When Pb4Se3Te (Cmmm) is calculated with r2SCAN, the a-axis length is 8.862 Å, the cell length b is 12.54 Å and the c-axis length is 4.433 Å.
We ran r2SCAN on a W-on-Ti substitution in Heusler TiCo2Al (No. 225) (1 in 8) and found that its a-axis length is 5.812 Å, its mean dopant-site bond length (CN = 8) is 2.495 Å and its change in average atomic volume is 0.663 %.